Calculated properties

Q: What does r2SCAN+rVV10 give for triclinic CdI₄S₈Sb₆ in P1̄?
A: The m*_DOS,h is 1.7 mₑ, the effective DOS Nv (T = 300 K) is 5.4e+19 cm^-3 and the energy offset between the first and second valence bands is 0.06 eV.

Task: estimate the r2SCAN+rVV10 result for orthorhombic In₄SSe₃ in Pmn2₁.
Answer: m*_DOS,h 1.1 mₑ, effective DOS Nv (T = 300 K) 2.7e+19 cm^-3 and energy offset between the first and second valence bands 0.00 eV

Task: estimate the r2SCAN+rVV10 result for monoclinic PaS₄Sc in C2/m.
Answer: m*_DOS,h 1.4 mₑ, effective DOS Nv (T = 300 K) 4e+19 cm^-3 and energy offset between the first and second valence bands 0.76 eV

Task: estimate the r2SCAN+rVV10 result for monoclinic S₃Sn₂ in P2₁/m.
Answer: m*_DOS,h 0.69 mₑ, effective DOS Nv (T = 300 K) 1.4e+19 cm^-3 and energy offset between the first and second valence bands 0.39 eV